First-principles data

r2SCAN meta-GGA gives orthorhombic Ni4TiSi3 in Cmm2 (remark: without LO-TO splitting) a highest zone-center phonon frequency of 406 cm⁻¹.
PET-OMAD-S (machine-learned potential) gives cubic NbCu3 in Fm-3m (remark: without LO-TO splitting) a highest zone-center phonon frequency of 235 cm⁻¹.